| formula | method | remark | result |
|---|---|---|---|
| melt-quenched amorphous As24Ge19Sb11Se46 | r2SCAN | a learned potential made the glass | dielectric constant κ (static) 13.631 |
| amorphous Ga20Si16Ge14S50 | r²SCAN+rVV10 | a learned potential made the glass | specific mass 3.13 g/cc |